HSE06 hybrid DFT run on near-interfacial Si_i defect in a SiO2/Si3N4 stack, 2.3 Å into the amorphous Si3N4 from interface 1, bonded to 2 N at charge +2, bonded to 1 N + 3 Si at charge -2 (remark: one site in one model; includes a wider rearrangement of the stack; its rebonding leaves an atom further out short of a bond; this method missed its lab check) finished: effective correlation energy U_eff at charge state 0 = 0.51 eV
r2SCAN meta-GGA run on amorphous InGaZnO4, O atom (bonded to 2 Ga and 1 Zn; 3.53 Å from the defect) at an O vacancy (charge +2; the missing O was bonded to 1 In and 2 Zn; nearest metals Zn at 2.0 Å, In at 2.2 Å, Zn at 2.4 Å, Ga at 2.7 Å and Ga at 2.7 Å) (remark: not checked against measurements; a learned potential made the glass; without the cell's charged background, about 0.2 eV higher per unit of positive charge; with the core hole its sign may differ) finished: initial-state O 1s core-level binding energy shift relative to the O average in the defect-free film = 0.19 eV, O 1s binding energy shift in the initial-state approximation, relative to the same atom without the defect = 0.07 eV
DD-r²SCAN run on GaN (gallium mononitride), Be(Ga)-Zn(Ga), in its lowest form at each charge (remark: not checked against measurements) finished: relaxation volume in charge state -1 with the Fermi level at the valence band maximum = -4.0 Å3, V_rel (q = -1, E_F = CBM) = -10.0 Å3, strain derivative of the defect formation energy, dE_f/dε, for biaxial tension in the (001) plane, q = -1, E_F at the VBM = 121 meV/%, strain derivative of the defect formation energy for uniaxial stress along [100] (tensile strain positive), charge state -1, E_F at the VBM, minimum over defect orientations = 21 meV/%, maximum strain derivative of the defect formation energy over orientations, uniaxial tension along [100], charge state -1, Fermi level at the VBM = 50 meV/%
harmonic transition-state theory on RPBE//rev-vdW-DF2 run on surface IrCl(CO)3 splitting into IrCl(CO)2 and CO, all adsorbed, on Al/Ir-terminated IrAl(110) precovered with 3.9 C2H5 per nm², 1.02 nm² cell (remark: any barrier to entering the layer is left out; may be too fast, as any rise to the separated fragments isn't counted) finished: log10(reaction probability per collision from the gas) at 300 °C, site blocking by the layer ignored = -8.1
harmonic transition-state theory on rev-vdW-DF2 run on SiCH3* dissociation to CH3* + Si* at the Si-terminated Mo5Si3(110) surface (remark: this method missed its lab check on barriers; a much lower path may exist) finished: log10 k_f(200 °C) in s⁻¹ = -2.9, log10 k_f(300 °C) in s⁻¹ = -0.2, log10 k_f(400 °C) in s⁻¹ = 1.6, log10 of the reverse rate coefficient in s⁻¹ per surface site at 300 °C, for unit coverages of the reacting species = 5.2
r2SCAN meta-GGA run on TaC (space group Fm-3m), free-standing 0.47 nm thick (110) film, 3 atomic layers, 300 K, current along [1-10] (remark: not checked against measurements; magnetic here, unlike the bulk, perhaps spuriously) finished: ballistic conductance per unit width = 5.54 G₀/nm, ballistic conductance per unit area = 0.906 ×10¹⁵ S/m², Sharvin conductance per unit area relative to the bulk value = 0.844, conductivity relative to bulk at the same constant relaxation time = 0.549, majority-spin ballistic conductance fraction G_maj/(G_maj + G_min) = 51 %
ωB97M-V//ωB97X-D3(BJ) run on gas-phase protolytic ligand exchange between ZrCl4 and (CH3)3CNH2 forming Zr((CH3)3CNH)Cl3 and HCl finished: Eckart tunnelling correction κ for the highest-energy TS at 100 °C = 1, Eckart tunnelling correction κ for the highest-energy TS at 200 °C = 1, Eckart tunnelling correction κ for the highest-energy TS at 300 °C = 1, Eckart tunnelling correction κ for the highest-energy TS at 400 °C = 1
ωB97X-D3(BJ) run on reactant complex of the gas-phase abstraction Rh(EtCp)(cod) + H → Rh(cyclo[CH2CH2CHCHCH2CHCHCH])(EtCp) + H2, doublet; cod: 1,5-cyclooctadiene finished: C-H bond length (bond that breaks during the reaction) = 1.10 Å, MBO(C–H) for the bond broken during the reaction = 0.94, interatomic distance for the H-H bond made in the reaction = 5.23 Å, H–H Mayer bond order (bond formed in the reaction) = 0.00
r²SCAN+rVV10//rev-vdW-DF2 run on SiH2I2 adsorbed on Si-terminated NiSi2(111) precovered with 5.2 CH2CHCH2 per nm², 1.15 nm² cell (remark: the same calculation in rev-vdW-DF2 missed its lab check on clean surfaces; the surface itself rearranges; the layer has a lower arrangement that the search missed; the search may have missed a lower arrangement of the layer) finished: chemisorption or physisorption energy (negative if bound) = -0.55 eV, change in adsorption energy relative to the clean surface (positive = weaker binding) = 0.00 eV
r2SCAN meta-GGA run on gallium zinc oxide (amorphous, 5 Ga per 1 Zn), Ga atom (bonded to 4 O; 3.95 Å from the defect) at an O vacancy holding one H (charge +1; as H on metal; the missing O was bonded to 3 Ga; nearest metals Ga at 1.8 Å, Ga at 1.8 Å, Ga at 2.0 Å, Zn at 2.9 Å and Ga at 3.0 Å) (remark: not checked against measurements; a learned potential made the glass; without the cell's charged background, about 0.2 eV higher per unit of positive charge; with the core hole its sign may differ) finished: initial-state Ga 1s core-level binding energy shift relative to the Ga average in the defect-free film = -0.09 eV, Ga 1s binding energy shift in the initial-state approximation, relative to the same atom without the defect = -0.10 eV
r²SCAN on r²SCAN+rVV10 geometries run on Mo(110) (clean surface), intact adsorbed SiH3(NMe2), coverage 0.89 per nm² (remark: at best metastable, as a reacted form is lower) finished: work function (WF) of the surface with the adsorbed species = 4.02 eV
PBEsol ΔSCF on r²SCAN+rVV10 geometries run on Al(111) (clean surface), C atom (bonded to 2 C and O, and to Al of the surface) of intact adsorbed hexafluoroacetylacetone (enol), coverage 0.91 per nm² (remark: not checked against measurements) finished: core-level C 1s binding-energy shift (relative to C bonded to O and 2 C in gaseous Hhfac, 1.31, 1.36 and 1.52 Å from its heavy neighbours, after adding the adsorbate-free surface's work function) = -3.92 eV
r²SCAN+rVV10 on rev-vdW-DF2 geometries run on bare WC(0001), ending in W, ordered monolayer of the phosphonic acid C8H19O3P (R-PO(OH)2 → RPO3H* + ½ H2, R = octyl), 3.42 molecules per nm², 1 per cell (remark: not checked against measurements) finished: average reaction energy per adsorbate (uncoated surface and gas as reference, negative = favourable) = -3.22 eV, work function Φ of the uncoated substrate = 5.14 eV
PBE0-D3(BJ)//ωB97X-D3(BJ) run on gaseous Fe(cod), name: (1,5-cyclooctadiene)iron (remark: not checked against measurements) finished: IE_v = 5.45 eV, adiabatic IE = 5.22 eV
transition-state theory on r²SCAN+rVV10 run on a-TiO2, reaction Ti-O + CH3OH → Ti-OCH3 + H-O of one molecule with one Ti-O bond, at one 1.97 Å bond picked as typical, with the attacked Ti bonded to 6 O, and the leaving O to 3 Ti at angles of 102° and 145° to the bond (remark: not checked against measurements; a learned potential made the glass; other bonds change too; may be several orders of magnitude too high; the search is unsure in glasses with a metal; the attacked bond doesn't fully break; no tunnelling or back reaction) finished: log₁₀ of the pseudo-first-order rate constant per bond in s⁻¹, in equilibrium with gas at 1 bar and 25 °C = -53.9
r2SCAN meta-GGA run on alpha-quartz SiO2 (space group P3221), C on O's site next to interstitial K, net spin 1 μB at charge 0 and 0 μB at charge -1 (remark: such values missed their lab check) finished: E(q = 0, R_eq of q = -1) − E(q = 0, R_eq of q = 0) = 1.13 eV, S (q = 0, from the q = -1 geometry) = 19, effective phonon frequency ħΩ for charge state 0 in the 0/-1 configuration coordinate diagram = 50 meV, E(q = -1, R_eq of q = 0) − E(q = -1, R_eq of q = -1) = 1.16 eV, S (q = -1, from the q = 0 geometry) = 18, effective phonon frequency ħΩ for charge state -1 in the 0/-1 configuration coordinate diagram = 54 meV